{"compound": "a-InGaZnO (In:Ga:Zn = 1:3:6)", "system": "Zn atom (bonded to 4 O; 2.90 Å from the defect) at an O vacancy with one H 2.5 Å away (charge -1; as H on metal; the missing O was bonded to 1 Ga and 2 Zn; the metals nearest to the vacant site are Zn at 1.3 Å, Ga at 1.7 Å, Ga at 2.8 Å, Zn at 2.9 Å and Zn at 3.4 Å)", "method": "DFT-r2SCAN", "remark": "not checked against measurements; a learned potential made the glass; metals trap two of the electrons, and in HSE06 such forms are almost never as stable as charge +1; without the cell's charged background, about 0.2 eV higher per unit of positive charge; with the core hole its sign may differ", "initial-state Zn 1s binding-energy shift (relative to its element's mean in the defect-free film) [eV]": 0.16, "initial-state Zn 1s binding-energy shift (relative to the same atom without the defect) [eV]": 0.22}